First-principles data

Calculations on a F(O) center in K2NiF4-type Ca2SiO4 (site 4e at 0 0 0.16, in the growth that favours it most) with r2SCAN with HSE06 band edges (remark: further charges may be stable) yield a formation energy with Fermi level at valence band top (charge +1) of -2.89 eV and a formation energy with Fermi level at valence band top (charge -1) of 8.08 eV.

Calculations on the (0 0 1) surface of SrCo2Ge2 (No. 139) (terminated by half a plane of Sr, with Ge beneath) with r²SCAN yield a tensile surface stress averaged over directions of 0.9 N/m.

Calculations on a Mg(Sr) center in tetragonal Sr2MgWO6 with DD-RSH-CAM yield a transition level above valence band (+2/0) of 1.88 eV, a transition level below conduction band (+2/0) of 3.87 eV, a transition level above valence band (0/-1) of 5.04 eV and a transition level below conduction band (0/-1) of 0.71 eV.

With r²SCAN, we obtain for the (11-21) surface of ErPtIn (No. 189) (terminated by 0.5 Pt (out of PtIn), with 2 Pt beneath) a work function of 3.90 eV.

With r2SCAN with HSE06 band edges, we obtain for a v(P) center in MgHgSi2P4 (No. 82) (remark: further charges may be stable) a unpaired electrons (charge +3) of 0.00, a unpaired electrons (charge +1) of 0.00, a unpaired electrons (charge 0) of 1 and a unpaired electrons (charge -1) of 0.00.

With r²SCAN, we obtain for the (1 0 2) surface of keutschite (AgCu2AsS4) (S-terminated, with AgCu2AsS2 beneath, from the bulk band edges) an ionization potential of 5.69 eV.

With r2SCAN with HSE06 band edges, we obtain for Tm vacancy in RbTmO2 (R-3m) a zero phonon line (electron capture at charge -2) of 3.07 eV, a relaxation energy (electron capture at charge -2) of 1.03 eV, a mean phonon energy (electron capture at charge -2) of 37 meV, a lower bound on the Huang Rhys factor (electron capture at charge -2) of 27.7, a classical barrier to nonradiative capture (electron capture at charge -2) of 1.00 eV and an emission peak if radiative (electron capture at charge -2) of 2.04 eV.

Calculations on interstitial O in BaBi2O4 (C2/m) (in the growth that favours it most) with r2SCAN+rVV10 with HSE06 band edges (remark: further charges may be stable) yield a formation energy with Fermi level in mid gap of 1.25 eV.